First-principles data

Formula; Space group; Case; Functional; Calculated Eg [eV]
AsTe; Fm-3m; +2.4% uniaxial strain along [111]; DFT (PBE); 0.00
TiSiO4; F-43m; -; PBE0; 6.64
LiAgCl2; R-3m; -1% uniaxial strain along [0001]; PBE0@PBE; 4.85
Cu2PbSnS5; P3m1; at 0.5 GPa; rev-vdW-DF2; 0.00
Al2ScIn3N6; P31m; in the Ga3ScAl2N6 lattice; hybrid DFT (HSE06); 3.10
GeSi3O8; Immm; -; HSE06@PBE; 5.89
Pb2ZrTiO6; I4mm; -; DFT (PBE); 2.40
Al3Cu2; P-3m1; -1.6% isotropic strain within the (0001) plane; DFT (r2SCAN); 0.00
Rh3Ir3HfAs4; Amm2; under biaxial strain of +2% in the (100) plane, other dimensions fixed; DFT (r2SCAN); 0.00
RbGeI3; P2_1/m; -; HSE06@PBE; 3.03
NbW2MoC4; Pmm2; at 5 gigapascals; LAK; 0.00
Zn2CdSSe2; P3m1; at 1 gigapascals; GW (G0W0@PBE); 2.01